We ran PET-OMat-S (machine-learned potential) on Zr3Ga [P63/mmc] and found that its bulk elastic modulus is 98 GPa.
We ran EAM (force field) on FeCu5Pt2 [I4/mmm] (remark: not the ground state) and found that its arithmetic mean of the Voigt and Reuss shear moduli is 47.42 GPa, its Young's modulus (Voigt–Reuss–Hill average) is 129.4 GPa, its ω_max(Γ) of the simulation cell is 277.1 cm-1, its Poisson's ratio (Voigt–Reuss–Hill average) is 0.365, its longitudinal wave velocity of the polycrystalline aggregate is 4.081 km/s and its aggregate shear-wave velocity VS is 1.883 km/s.